Simulation summary

According to r2SCAN+rVV10, Fm-3m ZrC(100) on P21/c SrBiO3(010) has a minimum distance across the interface d$_{min}$ of 1.38 Å and an interfacial dipole of -1.02 eV.